First-principles data

r²SCAN+D3 predicts that CuSe3Br (space group Pmna) has a bulk modulus of 24 GPa.